1. intermetallic La₂PdAl (space group R3m, rhombohedral): DFT-r2SCAN shortest Pd–Al distance 2.68 Å, shortest La–Pd distance 3.12 Å, shortest La–Al distance 3.15 Å